## perovskite BaZrO3 with 1 La for Ba and 1 N for O in 8 formula units, lowest arrangement found, stress-free, space group C2, pseudocubic axes a ≤ b ≤ c
r2SCAN+rVV10 results
remark: not checked against measurements; functionals disagree on whether it's polar; includes local shifts around the defects
average a-axis polar displacement of zirconium atoms: 0.014 Å
avg. Zr polar shift ∥ b: 0.014 Å
average Zr polar off-centering along c: 0.000 Å
polarization estimated from nominal ionic charges: 5.0 μC/cm²